Computed values

compound	space group	case	functional	remark	result
platinum cobalt oxide (PtCoO₂)	R-3m	delafossite structure	r²SCAN	-	Bader charge of Pt (on the site beside 2 O) 0.48 e; Bader charge of O (on the site beside 3 Co and 1 Pt) -0.97 e; Bader charge of Co (on the site beside 6 O) 1.46 e
zirconium disilicide (ZrSi₂)	Cmcm	Pt diffusion by exchange with a vacancy, on Si's site, paired with a vacancy of Si, axes c < a < b	r²SCAN	-	Bader charge of Pt (at the transition state) -2.25 e; magnetic moment of Pt (at the transition state) 0 μB; relaxation volume (at the transition state) 6.1 Å³; shortest Pt-Si distance (at the transition state) 2.27 Å; shortest Pt-Zr distance (at the transition state) 2.87 Å
amorphous Zr₄₁Si₁₁N₄₈ with one Zr atom replaced by Pt	-	mean over sites	r²SCAN	a learned potential made the glass	Bader charge of Pt -0.53 e; Bader volume of Pt 22.6 Å³; magnetic moment of Pt 0 μB; distance from Pt to its nearest atom 2.15 Å
titanium silicon carbide (Ti₃SiC₂)	P6₃/mmc	Pt diffusing interstitially	r²SCAN	-	Bader charge of Pt (at the transition state) -2.05 e; magnetic moment of Pt (at the transition state) 0 μB; relaxation volume (at the transition state) 14.7 Å³; shortest Pt-Si distance (at the transition state) 2.26 Å; shortest Pt-Ti distance (at the transition state) 2.48 Å
clean (111) surface of platinum	-	surface Pt atom (bonded to H and 9 Pt; level with the adsorbate-free surface's top heavy atom; one of 3 alike) beside the adsorbed product of the step SiHMe3 → SiMe3* + H*, coverage 0.94 per nm²	r2SCAN on r2SCAN+rVV10 geometries	the program warned about the relaxation's electronic state; the product may have lower forms	Bader charge of Pt (ground state) -0.03 e; Bader charge of Pt (with the core hole, counting its charge) 0.04 e
titanium diboride (TiB₂)	P6/mmm	Pt diffusion by exchange with a vacancy, on Ti's site, paired with a vacancy of Ti	r²SCAN	-	Bader charge of Pt (at the transition state) -0.46 e; magnetic moment of Pt (at the transition state) 0 μB; relaxation volume (at the transition state) 7.8 Å³; shortest Pt-B distance (at the transition state) 2.23 Å; shortest Pt-Ti distance (at the transition state) 2.64 Å
Nb4N3	I4/mmm	Pt migration by the interstitial mechanism	r²SCAN	-	Bader charge of Pt (in the lowest state) -1.32 e; magnetic moment of Pt (in the lowest state) 0 μB; relaxation volume (in the lowest state) 17.5 Å³; shortest Pt-Nb distance (in the lowest state) 2.40 Å; shortest Pt-N distance (in the lowest state) 3.09 Å
tungsten (W)	Pm-3n	Pt diffusion by exchange with a vacancy, on W's site, paired with a vacancy of W	r²SCAN	-	Bader charge of Pt (at the transition state) -1.26 e; magnetic moment of Pt (at the transition state) 0 μB; relaxation volume (at the transition state) -6.1 Å³; shortest Pt-W distance (at the transition state) 2.56 Å